formula & symmetry & case & functional & remark & result \\
\hline
cubic Y2O3 & - & F substituting for O complexed with H at an interstitial site, charge 0, C1 symmetry, local vibrational mode: the 3rd highest of 3 & PBEsol at r²SCAN's lattice & - & harmonic wavenumber (80-site cell, one k-point) 942 cm-1 \\
hydroxylated wurtzite ZnO(0001) slab carrying 5.6 bridging OH groups per square nanometer & - & band of the Hf-O stretch of OH bonded to Hf and Zn (one mode per cell) at the reacting site after the step O-H* + HfCl4 → O-HfCl3* + HCl, A_cell = 1.1 nm² & rev-vdW-DF2 & such values missed their lab check in r2SCAN+rVV10; the slab has an unscreened polarization field; the product may have lower forms & harmonic wavenumber 627 cm-1 \\
bare (110) facet of GaAs & - & band of the rock of CH3 bonded to N (the lower in wavenumber of 2 such; 3 modes per cell) at the reacting site after the step SiMe3(NMe2) → SiMe3* + NMe2*, A_cell = 1.4 nm² & rev-vdW-DF2 & the product may have lower forms & harmonic wavenumber (intensity-weighted mean) 1073 cm-1 \\
a-InGaZnO4 terminated by OH at an areal density of 6.9 nm⁻² & - & band of the Ga-O stretch of OH bonded to Ga (one mode per cell) at the reacting site before the step O-Si(SiCl3)Cl2* + H2O → O-Si(SiCl3)Cl(OH)* + HCl (earlier: Si2Cl6 binds at O-H and loses Cl as HCl; SiCl3 = trichlorosilyl), A_cell = 1.2 nm² & r²SCAN+rVV10 & such values missed their lab check in r2SCAN+rVV10; one small patch, and a learned potential made the glass & harmonic wavenumber 632 cm-1; harmonic wavenumber with D in place of H 599 cm-1 \\
AlN & - & interstitial N complexed with interstitial N, charge +1, C1 symmetry, local vibrational mode: the 3rd highest of 3, shared by the defect's N and N & DFT (r2SCAN) & - & harmonic wavenumber 1100 cm-1; harmonic wavenumber (¹⁵N in place of ¹⁴N at both of the defect's N) 1077 cm-1; harmonic wavenumber (¹⁵N in place of ¹⁴N at an N 1.40 Å from the defect's N) 1088 cm-1 \\
4H-SiC & P63mc & Si on C's site next to Si on C's site, 4H polytype, charge +1, Cs symmetry, local vibrational mode: the highest of 3, in a phonon gap & HSE06 at r²SCAN's lattice & its lab check passed, but had no case like this & harmonic wavenumber 677 cm-1 \\
wurtzite GaN & P63mc & Be on Ga's site next to Be on Ga's site, charge -1, Cs symmetry, local vibrational mode: the 5th highest of 9, in a phonon gap & DFT (r2SCAN) & its lab check passed, but had no case like this & harmonic wavenumber 475 cm-1 \\
hydroxylated monoclinic HfO2(-111), with 2.3 terminal OH and 2.3 bridging OH per nm² & - & band of the bend of OH bonded to two Hf (the 2nd highest in wavenumber of 5 such; one mode per cell) at the reacting site after the step O-H* + TiCl4 → O-TiCl3* + HCl, 1.3 nm² cell & rev-vdW-DF2 & such values missed their lab check in r2SCAN+rVV10; the product may have lower forms & harmonic wavenumber 1036 cm-1 \\
low-cristobalite SiO2(101) (single-silanol coverage: 4.9 nm⁻²) & - & gain peak (mostly the antisymmetric Si-O stretch of O bonded to two Si) in the infrared difference spectrum (after less before, reacting groups only, field normal to the surface, 20 cm-1 line width) of the step Si-O-H* + HfCl4 → Si-O-HfCl3* + HCl (earlier: SiCl4 binds at O-H and loses Cl as HCl, then H2O replaces the grafted group's Cl with OH, releasing HCl (three times)), A_cell = 1.6 nm² & r²SCAN+rVV10 & such values missed their lab check in r2SCAN+rVV10; the product may have lower forms & harmonic wavenumber 1176 cm-1 \\
otherwise clean Si0.25Ge0.75(001)-2×1 & - & band of the bend of SiH bonded to two Ge and Si (the lower in wavenumber of 2 such; one mode per cell) at the reacting site before the step Cl* + H* → HCl(g) (at neighbouring atoms of two dimers in one row (Si-Cl and Si-H)), 2.5 nm² cell & r²SCAN+rVV10 & - & harmonic wavenumber 572 cm-1; harmonic wavenumber with D in place of H 424 cm-1 \\
OH/H-terminated Si(100)-(2×1) (one of each per dimer, all OH on the same side of the dimer row) & - & band of the Si-O stretch of OH bonded to Si (2 modes per cell) at the reacting site before the step O-H* + O-MoO2Cl* → (O)2MoO2* + HCl (earlier: MoO2Cl2 binds at O-H and loses Cl as HCl), A_cell = 1.2 nm² & rev-vdW-DF2 & - & harmonic wavenumber (intensity-weighted mean) 781 cm-1 \\
otherwise H-covered Ge(110) & - & band of the bend of GeH bonded to three Ge (2 modes per cell) beside the reacting site before the step PH3(g) → PH2* + H* (at two bonded surface atoms (bare Ge and bare Ge)), 1.4 nm² cell & rev-vdW-DF2 & - & harmonic wavenumber (intensity-weighted mean) 547 cm-1 \\
Mo(110) covered by half a monolayer of O in 3-fold hollow sites with (2×1) periodicity & - & band of the in-plane vibration of H bonded to three Mo (the lower in wavenumber of 2 such; one mode per cell) at the reacting site after the step H2S → SH* + H* (H2S dissociates at a bond to H), A_cell = 1.1 nm² & DFT-PBEsol & such values missed their lab check in r2SCAN+rVV10; the product may have lower forms & harmonic wavenumber 746 cm-1 \\
clean (0001) surface of ruthenium & - & band of the up-and-down vibration of H bonded to three Ru (one mode per cell) at the reacting site before the step C5H5* + H* → CpH (earlier: CpH dissociates at a bond to H), A_cell = 1.0 nm² & rev-vdW-DF2 & such values missed their lab check in r2SCAN+rVV10 & harmonic wavenumber 1147 cm-1 \\
β-Si3N4(0001) with 6.0 NH2/nm² and 6.0 NH/nm² & - & band of the symmetric Si-N stretch of NH bonded to two Si (mixed with the antisymmetric Si-O stretch of O bonded to C and Si; the lower in wavenumber of 2 such; one mode per cell) at the reacting site after the step N-H* + Si(nPr)(OMe)3 → N-Si(nPr)(OMe)2* + MeOH, A_cell = 1.5 nm² & rev-vdW-DF2 & such values missed their lab check in r2SCAN+rVV10; the product may have lower forms & harmonic wavenumber 751 cm-1 \\
clean (111) surface of iridium & - & band of the C-H stretch of CH bonded to two C and Ir (the lower in wavenumber of 2 such; one mode per cell) at the reacting site after the step RuCp2 → Ru(C5H5)* + C5H5*, A_cell = 1.0 nm² & rev-vdW-DF2 & such values missed their lab check in r2SCAN+rVV10; the product may have lower forms & harmonic wavenumber 3014 cm-1 \\
zinc-blende SiGe & F-43m & Sb on Si's site next to interstitial O, an ordered alloy, charge -1, Cs symmetry, local vibrational mode: the highest of 8, an asymmetric Si-O-Si stretch & RPBE at r²SCAN's lattice & - & harmonic wavenumber (64-site cell, one k-point) 600 cm-1 \\
tungstenite (WS2) & P63/mmc, no. 194 & Mo substituting for W complexed with H at an interstitial site, 2H polytype, at the measured lattice, charge +1, Cs symmetry, local vibrational mode: the highest of 5 & RPBE & - & harmonic wavenumber 1581 cm-1 \\
clean (111) surface of rhodium & - & band of the antisymmetric Rh-O stretch of O bonded to three Rh (4 modes per cell) at the reacting site after the step O2 → O* + O* (O2 dissociates at its O-O bond), A_cell = 1.0 nm² & DFT-PBEsol & such values missed their lab check in r2SCAN+rVV10; the product may have lower forms & harmonic wavenumber (intensity-weighted mean) 386 cm-1 \\
a-Al2O3 terminated by OH at an areal density of 7.2 nm⁻² & - & band of the Al-O stretch of OH bonded to Al (one mode per cell) at the reacting site after the step O-H* + HfCl4 → O-HfCl3* + HCl, A_cell = 1.1 nm² & rev-vdW-DF2 & such values missed their lab check in r2SCAN+rVV10; one small patch, and a learned potential made the glass; other bonds also changed, which the equation doesn't show; the product may have lower forms & harmonic wavenumber 859 cm-1 \\
ZnSe & - & Al substituting for Zn complexed with N substituting for Se, charge 0, C3v symmetry, local vibrational mode: the 2nd highest of 4, 2-fold degenerate & HSE06 at r²SCAN's lattice & - & harmonic wavenumber (64-site cell, one k-point) 492 cm-1 \\
uncovered hexagonal La2O3(0001) & - & band of the C-H stretch of CH3 bonded to N (the 3rd highest in wavenumber of 3 such; one mode per cell) at the reacting site after the step SiMe3(NMe2) → SiMe3* + NMe2*, A_cell = 1.2 nm² & rev-vdW-DF2 & such values missed their lab check in r2SCAN+rVV10; the product may have lower forms & harmonic wavenumber 2626 cm-1 \\
rhombohedral AlLaO3 & R-3c, no. 167 & Mg substituting for Al complexed with N substituting for O, charge +4, C1 symmetry, local vibrational mode: the 3rd highest of 4 found about its light atoms, mostly of atoms other than the defect's N and Mg & HSE06 at r²SCAN's lattice & its lab check passed, but had no case like this & harmonic wavenumber 881 cm-1 \\
clean (111) surface of aluminum & - & band of the C-H stretch of CH bonded to two C (4 modes per cell) at the reacting site after the step RuCp2 → Ru(C5H5)* + C5H5*, A_cell = 1.1 nm² & r²SCAN+rVV10 & such values missed their lab check in r2SCAN+rVV10; the product may have lower forms & harmonic wavenumber (intensity-weighted mean) 3202 cm-1; anharmonic wavenumber (Morse estimate) 3076 cm-1; harmonic wavenumber with D in place of H 2377 cm-1 \\